Simulation summary

According to DFT (PBEsol), Ge substituting for Ga in zinc-blende GaAs (space group F-43m) (1 in 16) has a unit-cell edge length a of 5.684 Å, a mean dopant–neighbour distance over the 4 closest atoms of 2.500 Å and a ΔV/V (per-atom volumes) of 1.181 %.
According to PET-OMat-S (machine-learned potential), CrMoCN (space group P-6m2) has an elastic stiffness coefficient c44 of 229.8 GPa, a polycrystalline Poisson's ratio ν (Hill average) of 0.243, a longitudinal wave velocity of the polycrystalline aggregate of 8.957 km/s, a polycrystalline transverse sound velocity of 5.216 km/s and a Debye temperature from elastic constants of 821.5 K.
At the SevenNet-0 (machine-learned potential) level, NaReO4 (space group I41/a) shows a V/N of 15.0 Å^3/atom.
According to optB88-vdW, a free-standing 2D crystal of MoSe4W (space group Pmma, no. 51) (1-layer slab) has an average electron effective mass of 0.47 m_0.
At the SevenNet-l3i5 (machine-learned potential) level, the neutral V_Zn defect in As2MgP4Zn2 (space group P-42m, no. 111) (36-atom supercell, referenced to the pure elements) shows an E_form of -1.73 eV.
According to SevenNet-0 (machine-learned potential), CGeSi4 (space group Imm2, no. 44) (remark: doubtful: it relaxed to a cell whose proportions differ from the given one's by over 8%) has a wavenumber of the lowest-lying optical phonon at the Brillouin zone centre (negative if imaginary) of 112.5 1/cm.
According to DFT (PBEsol), chalcopyrite BeSnAs2 (space group I-42d) has a computed direct gap Eg,dir of 0.803 eV.
According to rev-vdW-DF2, a free-standing 2D crystal of 2H-MoTe2 (2-layer stack) has an ionization potential (IP) of 5.03 eV. When MoTe2 (P63/mmc) is measured, the ionisation energy is 4.9 eV ((0001) face, photoemission).